Simulation summary

LaAuSb₂ (P4/nmm) | r2SCAN | phonon-limited resistivity at 300 K along the best direction in r2SCAN 32.39 μΩ cm
KTl₃ (P6₃/mmc) | r2SCAN | density 7.86 g/cm³ | energy above competing phases 28 meV/atom | cohesive energy 1.89 eV/atom | states at Fermi level 0.49 per eV per atom
Mg₇H₁₂F₂ (C2/m) | HSE06 | theoretical band gap 5.84 eV
Li3Pd2ZnGe2 (P-4m2) | r²SCAN, for the best-conducting or the mean polarisation (remark: above a zero of ε1 at 2.25 eV that is too damped to count) | energy of the lowest plasmon for the best-conducting or the mean polarisation 14.10 eV
YCuPb (P6₃mc) | r2SCAN | energy of formation -0.51 eV/atom
NiCr₂Se₂S₂ (C2/m) | HSE06 | theoretical band gap 1.38 eV
LiNiRhGe (F4̄3m) | r2SCAN | energy of formation -0.48 eV/atom
Fe2P-type BaI₂ | r²SCAN+rVV10, for one domain at 0 K | size of the longitudinal piezoelectric coefficient d along c 0.0 pC/N